Task: estimate the DD-PBE0 result for F on O's site in amorphous InGaZnO4 (at an O site originally bonded to Ga at 1.83 Å, In at 2.11 Å, In at 2.18 Å, In at 2.27 Å) (remark: a learned potential made the glass; not checked against measurements; one site in one model; includes a lasting rearrangement of the glass).
Answer: trap depth E<sub>c</sub> − E<sub>t</sub> (+/-) -0.46 eV

Task: estimate the LAK on r2SCAN geometries result for a Ga atom (bonded to 4 O; 3.40 Å from the defect) at an O vacancy (charge 0; the missing O was bonded to 1 In and 2 Ga; nearest metals In at 1.1 Å, Ga at 1.5 Å, Ga at 3.2 Å, Ga at 3.3 Å and Ga at 3.4 Å) in In-Ga-Zn oxide (amorphous, 1:4:1 metal atomic ratio) (remark: such values missed their lab check; a learned potential made the glass; includes a lasting rearrangement of the glass).
Answer: nuclear quadrupole coupling constant C_Q of ⁷¹Ga 16.6 MHz

Task: estimate the r2SCAN+rVV10 on rescaled PBEsol geometries result for the (354) surface of Rh (Fm-3m) (unreconstructed, vicinal to (111)) (remark: not checked against measurements; run without spin, though a magnetic state lies lower).
Answer: surface energy per unit area 2.90 J m-2

Q: What does optB88-vdW//rev-vdW-DF2 give for the adsorbed Si(CH<sub>3</sub>)(OC(CF<sub>3</sub>)(CHC(CF<sub>3</sub>)(O))) species on the (111) facet of Ir (remark: the same calculation in rev-vdW-DF2 missed its lab check)?
A: The formation energy w.r.t. CH<sub>4</sub>(g), SiH<sub>4</sub>(g), H<sub>2</sub>O(g), HF(g) and H<sub>2</sub>(g) is 5.92 eV.

Q: What does ωB97M-V//ωB97X-D3(BJ) give for the gas-phase dissociation WCp(CO)(NO)⁺ → WCp(CO)⁺ + NO (remark: not checked against measurements; far from the other functionals; the double hybrid and the other functionals disagree)?
A: The 0 K dissociation energy is 3.11 eV.

Q: What does scalar-relativistic r2SCAN give for the Zn–W pair (neutral atoms, isolated) (lowest electronic state found, classical scattering, repulsive part of the potential, vs. center-of-mass energy) (remark: not checked against measurements)?
A: The momentum-transfer cross section at 100 eV is 4.38 Å², the momentum-transfer cross section at 300 eV is 2.80 Å², the momentum-transfer cross section at 1000 eV is 1.61 Å² and the momentum-transfer cross section at 3000 eV is 0.910 Å².

Q: What does r2SCAN with semicore states give for an O atom (bonded to 3 Ga at 1.89 to 2.02 Å) in non-crystalline In-Ga oxide of metal composition In:Ga = 1:5 (no defects, quench #2) (remark: such values missed their lab check; a learned potential made the glass)?
A: The electric quadrupole coupling constant C_Q of the O-17 nucleus is 6.22 MHz.

Task: estimate the HSE06-D3(BJ)//r2SCAN+rVV10 result for H2 adsorbed on a full inhibitor layer of (diethylamino)trimethylsilane (bound by SiMe3(NEt2) + H* → SiC3H9* + C4H11N; 0.7 per nm²) on SiOCH, modeled as methylated amorphous SiO<sub>2</sub> with 2.8 Si-CH<sub>3</sub> and 1.4 OH per nm² (surface cell area 1.45 nm²) (remark: r2SCAN+rVV10 missed its lab check on layers' densities and losses; one patch of a glass that a learned potential made; the slab may have a lower form).
Answer: ΔE<sub>ads</sub> for the molecularly adsorbed state (negative = stable) -0.09 eV

Q: What does ωB97M-V//r2SCAN+rVV10 give for InCl<sub>3</sub>/bixbyite-In<sub>2</sub>O<sub>3</sub>(111) (clean surface) (undissociated, 0.56 molecules/nm²) (remark: not checked against measurements; counts from the monomer, though the vapour can be largely dimers)?
A: The binding energy to the surface (negative if bound) is -2.84 eV.

Task: estimate the ωB97M-V//r2SCAN+rVV10 result for the reaction C3H9OSi* + H2O → C3H10OSi + OH* at a full inhibitor layer of (dimethylamino)trimethylsilane (bound by SiMe3(NMe2) + H* → SiC3H9* + C2H7N; 3.0 per nm²) on hydroxylated monoclinic ZrO<sub>2</sub>(-111) facet bearing 4.5 bridging OH groups per square nanometer (surface cell area 1.33 nm²) (remark: r2SCAN+rVV10 missed its lab check on layers' densities and losses; a higher saddle may lie on the way).
Answer: activation energy E<sub>a</sub> referenced to the adsorbed state 1.04 eV and TS energy relative to separated reactants 0.12 eV

Q: What does ωB97M-V/SMD//B3LYP-D4 with 12 explicit outer waters plus a DLPNO-CCSD(T) correction found without them give for [Sn(H<sub>2</sub>O)<sub>5</sub>]²⁺ + C<sub>5</sub>H<sub>7</sub>O<sub>2</sub>⁻ = [Sn(C<sub>5</sub>H<sub>7</sub>O<sub>2</sub>)(H<sub>2</sub>O)<sub>2</sub>]⁺ + 3 H<sub>2</sub>O (aqueous) (ligand, in any protonation state: acetylacetonate) (remark: the same calculation in ωB97M-V/SMD missed its lab check; the method's mean absolute error on like measurements is 2.3 log units)?
A: The log10 of the stability constant at 25 °C is 8.2.

Task: estimate the DFT-HSE06 result for interstitial K in 2H-WS2 (P63/mmc) (with the pure elements as reservoirs) (remark: a lower state may be missing; not checked against measurements).
Answer: energy of defect formation with the Fermi level at the gap centre 1.53 eV, lowest-formation-energy charge state at midgap 1 e and formation energy (charge +1, Fermi level at VBM) 0.73 eV

Q: What does r2SCAN+rVV10 give for a short-circuited SrRuO<sub>3</sub>/BaTiO<sub>3</sub>/SrRuO<sub>3</sub> (001) capacitor with a tetragonal P4mm film and SrO-terminated electrodes (abrupt interfaces, cubic perovskite SrRuO<sub>3</sub> strained to match a single-domain, TiO<sub>2</sub>-terminated film of 17 cation planes, biaxial film strain -2%) (remark: not checked against measurements; a band edge is near the Fermi level in r2SCAN+rVV10, so carriers may spill into the film)?
A: The P<sub>z</sub>(E = 0) of the mid-film structure is 34.9 μC/cm2.

Q: What does LAK on r2SCAN geometries give for an O atom (of a hydroxyl; neighbours In at 2.14 Å (which has 5 O), In at 2.35 Å (6 O), In at 2.41 Å (6 O); H at 0.976 Å; 0.98 Å from the defect) at interstitial H (charge -1; as a hydroxyl; nearest metals In at 2.4 Å, In at 2.6 Å, Zn at 2.6 Å, In at 2.6 Å and In at 3.3 Å) in In-Ga-Zn oxide (amorphous, 2:1:1 metal atomic ratio) (remark: such values missed their lab check; a learned potential made the glass; it may ionize in a larger cell; metals trap two of the electrons, and in HSE06 such forms are almost never as stable as charge +1)?
A: The electric quadrupole coupling constant C_Q of the O-17 nucleus is -5.62 MHz and the asymmetry parameter of the nuclear quadrupole interaction is 0.59.

Task: estimate the r2SCAN on r2SCAN+rVV10 geometries result for a surface Si atom (bonded to 3 Si, and to O of the adsorbate; 0.5 Å below the adsorbate-free surface's top heavy atom) beside intact adsorbed Mo(CO)6 on bare (100)-oriented silicon surface with asymmetric dimers in a primitive (2×2) pattern (adsorption density 0.85 nm⁻²) (remark: at best metastable, as a reacted form is lower).
Answer: ground-state Bader charge of Si 0.40 e and final-state Bader charge of Si, including the core-hole charge -0.51 e

Task: estimate the transition-state theory on optB88-vdW//r2SCAN+rVV10 result for the reaction [C4H10O3Si]H* + HfCl4 → [C4H10O3Si]HfCl3* + HCl at a full inhibitor layer of butyltrihydroxysilane (bound by Si(nBu)(OH)3 + NH2* → SiC4H11O3* + NH3; 3.4 per nm²), less one molecule per cell, on NH<sub>2</sub>/NH-terminated amorphous Si<sub>3</sub>N<sub>4</sub> (4.3 NH<sub>2</sub>/nm², 4.3 NH/nm²) (at a gas pressure of 10 Pa, in a 1.16 nm² simulation cell) (remark: not checked against measurements; its edge-sharing tetrahedra may be unusually reactive; no saddle was found; one patch of a glass that a learned potential made; the products lie above the transition state; the reference layer relaxed to a lower form; the slab has a lower form; with estimated vibrations).
Answer: log10 of net reaction events per site per second at 150 °C, disregarding competing reactions 3.4, log10 of net reaction events per site per second at 250 °C, disregarding competing reactions 4.1 and log10 of net reaction events per site per second at 350 °C, disregarding competing reactions 4.1

Q: What does rev-vdW-DF2 give for WOCl<sub>2</sub>* → WOCl* + Cl* on the Si-terminated tetragonal WSi<sub>2</sub>(112) surface (remark: this method puts whole depositions too far uphill)?
A: The reaction energy with each species adsorbed separately is -1.01 eV.

Task: estimate the DFT (LDA) result for wurtzite Al0.75Sc0.25N with Ca on 4.17% of the cation sites and Si on 4.17% of the cation sites (stress-free, one quasi-random Al32Sc12Si2Ca2N48 cell, single domain) (remark: the same calculation in r2SCAN+rVV10 missed its lab check).
Answer: piezoelectric coefficient d<sub>33</sub> 18.7 pm/V, piezoelectric coefficient d<sub>31</sub> -7.0 pm/V, piezoelectric coefficient d<sub>15</sub> -3.5 pm/V and thin-film piezoelectric coefficient d33,f along c, substrate-clamped 10.57 pm/V

Q: What does DFT (LDA) give for the 4-formula-unit SrTiO<sub>3</sub> perovskite supercell with 1 Hf substituted for Ti ((001) film, 0% epitaxial strain, P1 structure) (remark: not checked against measurements; for one orientation of the dopants; its symmetry isn't settled)?
A: The E(strained) − E(stress-free) is 2.9 meV per formula unit and the average in-plane stress (tensile positive) is 1.2 GPa.

Task: estimate the LAK on r2SCAN geometries result for an O atom (bonded to 2 In and 1 Ga; 3.82 Å from the defect) at interstitial H (charge -1; as a hydroxyl; nearest metals In at 2.6 Å, In at 2.7 Å, Ga at 2.9 Å, Ga at 3.0 Å and Ga at 3.2 Å) in amorphous In-Ga oxide (In:Ga = 1:2) (remark: such values missed their lab check; a learned potential made the glass; metals trap two of the electrons, and in HSE06 such forms are almost never as stable as charge +1; includes a lasting rearrangement of the glass).
Answer: electric quadrupole coupling constant C_Q of the O-17 nucleus 4.68 MHz

Q: What does PBEsol on HSE06 geometries give for fluorine in an interstitial position adjacent to oxygen at the nitrogen position in wurtzite GaN (charge +1, spin 1/2, about C1 symmetry, nucleus: F with 1 Ga at 1.84 Å, part of the defect, 2.18 Å from the atom with the most spin) (remark: this charge is never the stable one; in a test radical the isotropic part was over 25% off the all-electron value)?
A: The isotropic part of the fluorine-19 hyperfine coupling is 244 MHz and the anisotropic ¹⁹F hyperfine constant b (A∥ = a + 2b) is 134 MHz.

Q: What does transition-state theory on PBE0-D3(BJ) give for the gas-phase reaction Rh(OAc)3 + H2 → RhH(OAc)2 + AcOH (remark: not checked against measurements; oxidative addition wasn't searched)?
A: The decadic logarithm of the rate per molecule (s⁻¹) at T = 200 °C with 100 Pa of the co-reactant is -3.0, the decadic logarithm of the rate per molecule (s⁻¹) at T = 300 °C with 100 Pa of the co-reactant is -1.7 and the decadic logarithm of the rate per molecule (s⁻¹) at T = 400 °C with 100 Pa of the co-reactant is -0.7.

Task: estimate the transition-state theory on ωB97M-V//PBE0-D3(BJ) result for the gas-phase reaction GeH3(NHtBu) → GeH3(NH2) + Me2C=CH2 (remark: not checked against measurements).
Answer: log10 of the first-order rate coefficient at the high-pressure limit, in s⁻¹, at 200 °C -18.0, log10 of the first-order rate coefficient at the high-pressure limit, in s⁻¹, at 300 °C -12.5 and log10 of the first-order rate coefficient at the high-pressure limit, in s⁻¹, at 400 °C -8.6

Q: What does transition-state theory on r2SCAN-D4//PBE0-D3(BJ) give for the gas-phase reaction MoCpEt(CO)3 + NH3 → MoCp(NH2)(CO)3 + C2H6 (remark: not checked against measurements; the barrier from the reactants' complex may be much higher)?
A: The decadic logarithm of the rate per molecule (s⁻¹) at T = 200 °C with 100 Pa of the co-reactant is -20.0, the decadic logarithm of the rate per molecule (s⁻¹) at T = 300 °C with 100 Pa of the co-reactant is -15.9 and the decadic logarithm of the rate per molecule (s⁻¹) at T = 400 °C with 100 Pa of the co-reactant is -13.1.

Q: What does ωB97M-V//ωB97X-D3(BJ) give for [In(OH)]⁻ → OH + In⁻ (gas phase) (remark: not checked against measurements; an atom's spin-orbit lowering may be too small; more diffuse functions might bind the anion more)?
A: The 0 K dissociation energy is 3.79 eV.

Q: What does r2SCAN+rVV10 give for a bilayer of α-In2Se3-type In2S3 (fourfold side down) in AbBcA BcCaB stacking (stacking written from the bottom layer up, anion sites capitalized) (remark: rough, as the gap is nearly or fully closed; a layer's own planes slip at some shifts, so it may keep its form only by symmetry)?
A: The distance from the top atomic plane of the lower layer to the bottom atomic plane of the upper layer is 2.986 Å, the interlayer shear mode of rigid layers is 15.0 1/cm and the rigid-layer LBM frequency is 24.6 1/cm.

Task: estimate the r2SCAN on r2SCAN+rVV10 geometries result for a slab model of the orthorhombic Pca21 Hf<sub>0.5</sub>Zr<sub>0.5</sub>O<sub>2</sub> (101) surface (free-standing, 8 cation layers) (polar axis: c, ordering: alternate Hf and Zr planes, cell area: 37 Å², adsorbed per face: 4 H<sub>2</sub>O/cell, positive-to-negative face transfer: 1 H⁺/cell) (remark: not checked against measurements).
Answer: surface energy per unit area (mean of both faces, relative to the crystal and free H2O at 0 K) -0.49 J m-2, ΔE vs. bulk m-phase (P21/c) and free H<sub>2</sub>O at 0 K -85.1 meV per cation, parent-crystal ΔE vs. bulk monoclinic (P21/c) 54.6 meV per cation and reaction energy per cell of the bare film taking up H<sub>2</sub>O (negative when exothermic) -11.199 eV

Q: What does PBE0-D3(BJ)//ωB97X-D3(BJ) give for the gas-phase dissociative ionization e⁻ + Al(iBu) → Al⁺ + iBu + 2 e⁻ (remark: not checked against measurements)?
A: The thermochemical reaction threshold ΔE(0 K) is 8.78 eV.

Q: What does transition-state theory on HSE06-D3(BJ)//r2SCAN+rVV10 give for (3-aminopropyl)triethoxysilane adsorbed on a-HfO<sub>2</sub> with an OH site density of 6.7 sites/nm² (surface cell area 1.19 nm²) (remark: not checked against measurements; one patch of a glass that a learned potential made)?
A: The Arrhenius parameter E<sub>a</sub> of molecular desorption at 250 °C is 2.11 eV, the log10(k<sub>des</sub>/s⁻¹) for molecular desorption at 150 °C is -4.0, the log10(k<sub>des</sub>/s⁻¹) for molecular desorption at 250 °C is 0.8, the log10(k<sub>des</sub>/s⁻¹) for molecular desorption at 350 °C is 4.1 and the log10(k<sub>des</sub>/s⁻¹) for molecular desorption at 450 °C is 6.4.

Task: estimate the r2SCAN with spin–orbit coupling result for SnSrP (#129) (r2SCAN lattice parameters and atomic positions) (remark: without dispersion, so weakly bound layers or chains may lie too far apart).
Answer: average carrier speed at the Fermi level 9.14 ×10⁵ m/s

Task: estimate the LC-ωPBE-D3(BJ)/SMD//B3LYP-D4 result for the aqueous cleavage of the Ge-O bond of GeCl3-OGeH3 (a cluster model of GeO2) by H2O2 (keeping its O-O bond) (3 further explicit waters, etchant at 1 mol/L, associative path) (remark: this method missed its lab check; in ωB97M-V/SMD it lies below a neighboring minimum, so is no barrier from that side).
Answer: G(TS5) − G(separated reactants) for H transfer at 25 °C 58.6 kJ mol⁻¹ and Gibbs energy of the sixth transition state relative to the separated reactants (H transfer, 25 °C) 57.0 kJ/mol

Q: What does LC-ωPBE-D3(BJ)/SMD//B3LYP-D4 with no outer waters give for the formation of [TeCl<sub>5</sub>]⁻ from [TeCl<sub>4</sub>(H<sub>2</sub>O)<sub>2</sub>] and Cl⁻ in aqueous solution with release of 2 H<sub>2</sub>O (remark: the same calculation in ωB97M-V/SMD missed its lab check; the method's mean absolute error on like measurements is 8.8 log units)?
A: The log10 of the stability constant at 25 °C is 12.3.